First-principles data

Q: What does r2SCAN give for Al-site Rh at the [11̄0] symmetric tilt Σ3 (111) grain boundary in CsCl-type RhAl (a single antisite in a boundary cell of area 0.61 nm²) (remark: not checked against measurements)?
A: The minimum segregation energy over all sites, relative to a substitutional site in bulk RhAl (negative if bound) is -0.50 eV.